DFT results

Formula	Space group	System	Method	Mean outward relaxation of the nearest neighbours around the defect [angstrom]	Greatest distance moved by any host atom [angstrom]
CdZn2S3	P3m1	neutral Zn vacancy (site 1 of 4), 36-atom cell	PBE	-0.004	0.213
2H-WTe2	-	neutral W-on-Te antisite, +2.4% biaxial strain in the (0001) plane, 24-atom supercell	rev-vdW-DF2	-0.293	0.303
MgInAlO4	R3m	neutral Mg-on-Al antisite, 28-atom cell	PBEsol	0.115	0.136
rutile GeO2	-	neutral Ge vacancy, 48-atom simulation cell	r2SCAN	0.079	0.114